[PBEsol + transition-state theory with r2SCAN vibrations] Si surface vacancy on MnP-structured PdSi(001) with Si termination, most stable bulk-truncated termination (remark: the same calculation in r2SCAN missed its lab check on pure metals' adatoms; its lowest form is 2 × Si vacancy plus Si adatom; a lower path may exist; a lower form of the defect may exist; may depend on the cell's size; may not be converged with the cell's size; this ideal face wouldn't be stable in equilibrium): log10 of the defect's own diffusion coefficient in cm²/s at 300 °C (across [010]) = -12.8
[PBEsol + transition-state theory with r2SCAN vibrations] the Mo vacancy on Mo/Si-terminated C11b MoSi2(103), ideal cut (remark: the same calculation in r2SCAN missed its lab check on pure metals' adatoms; uses lower magnetic states in which it wasn't relaxed; this ideal face wouldn't be stable in equilibrium): log10 of the defect's own diffusion coefficient in cm²/s at 300 °C (along [010]) = -24.0
[r2SCAN + transition-state theory with r2SCAN vibrations] single W adatom on the Si-terminated C11b WSi₂(112) surface, top atoms rearranged into the most stable geometry found in the bulk-terminated surface cell (remark: this method missed its lab check on pure metals' adatoms; its lowest form is W on Si's site plus Si adatom; a lower path may exist; may depend on the cell's size; uses lower magnetic states in which it wasn't relaxed; this form of the face wouldn't be stable in equilibrium): log10 of the defect's own diffusion coefficient in cm²/s at 300 °C (across [11-1]) = -14.0